Calculated properties

r²SCAN+rVV10 gives trigonal TaW₂Se₂S₄ in P3m1, No. 156 a formation energy from the elements of -0.86 eV atom⁻¹.